First-principles data

InGa2AlP4 [Pm] was studied in PW91 (remark: doubtful: it includes the strain energy of another functional's geometry), where its energy of mixing from Ga3AlP4 and In3AlP4 in the Amm2 structure equals 16.92 meV/atom.